Simulation summary

Calculations on a Ga atom (bonded to 4 O; 3.85 Å from the defect) at an O vacancy (charge +2; the missing O was bonded to 1 In, 1 Ga and 2 Zn; nearest metals Zn at 2.1 Å, In at 2.2 Å, Zn at 2.3 Å, Ga at 2.6 Å and Ga at 3.6 Å) in a-InGaZnO4 obtained at a quenching rate of 3 K ps⁻¹ with r²SCAN (remark: not checked against measurements; a learned potential made the glass; includes a lasting rearrangement of the glass; without the cell's charged background, about 0.2 eV higher per unit of positive charge; with the core hole its sign may differ) yield an initial-state Ga 1s core-level shift (CLS) from the mean Ga binding energy in the defect-free film of -0.40 eV and an initial-state gallium 1s core-electron binding energy minus that of the same atom without the defect of 0.11 eV.